Calculated properties

[r2SCAN on r2SCAN+rVV10 geometries] amorphous SiO2 with 4.1 Si-CH3 per nm², C atom (in a molecule with no bond to the surface; bonded to 3 H and C; one of 4 alike) of intact adsorbed Hf(NEtMe)4, coverage 0.69 per nm² (remark: one small patch, and a learned potential made the glass): net Bader charge of the carbon atom in the ground state = 0.00 e, QTAIM charge of C in the presence of the core hole, including the hole's charge = -1.10 e, increase in the adsorbate's Bader electron population with the core hole (an overestimate of the charge transfer) = 0.04, max–min spread in initial-state C 1s chemical shifts among like atoms = 0.36 eV